DFT results

At the r2SCAN level, Sc8AsP5S2 in Immm, #71 shows a formation energy of -1.9 eV atom⁻¹.
At the r2SCAN+SOC level, Ta2Mo(10-10) in P-3m1, #164 (d_slab = 11.9 Å) shows a work function of 4.0 eV.
At the PBEsol level, Hf substituting for Nb (site 2 of 2) in Ti2WNb2C5 in R3m (1 in 8) (remark: doubtful: the cells may differ in a second way, such as a distortion that only some of them made, so their differences needn't come from the stated change) shows an electronic density of states near the Fermi level (within about 0.4 eV) of 0.299 states/eV per atom.
At the PBEsol+DMFT level, the (111) surface of VPd3 in Pm-3m (4.4 Å film) shows a calculated electronic band gap of 0.0 eV.
According to r2SCAN, substitutional aluminum on the silicon site (AlSi) (4-fold site) in La2Pd4AgSi3 in P-4m2, #115 (sublattice concentration 1/12) has a cell length a of 4.322 Å, a c of 10.23 Å, an average bond length at the dopant site (4 nearest neighbors) of 2.764 Å and a relative change in mean atomic volume of 0.455 %.
According to HISS, Rb2TiCl4Br2(100) in I4/mmm, #139 (d_slab = 10.7 Å) (remark: doubtful: it includes the strain energy of another functional's geometry) has a surface energy of 0.1 J/m2.
According to r2SCAN-L, a neutral Ru vacancy (4-fold site) in CaRu6P4 in P-6m2 (33-atom cell, from the pure elements) (remark: doubtful: it includes the strain energy of another functional's geometry) has an E_f of 0.7 eV.
According to PBEsol, a slab cut parallel to the (010) plane of BaSr2FeO5 (≈12-Å-thick layer with the outermost O substituted by S, indices in the ordered crystal's lattice basis) has a magnetization M of 0.4 μB per atom.